Simulation summary

With HSE, we obtain for the (10-11) surface of SnSe2 (space group P6222) (10.1 Å film) (remark: doubtful: the cells may differ in a second way, such as a distortion that only some of them made, so their differences needn't come from the stated change) a calculated bandgap energy of 1.20 eV. When SnSe2 (P-3m1) is measured, the band gap is 1.0 eV (n-type).
With LDA, we obtain for rhombohedral Pd4Te5Se3 (space group R3, rhombohedral) a calculated bandgap energy of 0.00 eV.